compound  space group  theory  density of states within about 0.4 eV of the Fermi level [states/eV per atom]
tetragonal WGeSi  I4mm, No. 107  rev-vdW-DF2  0.215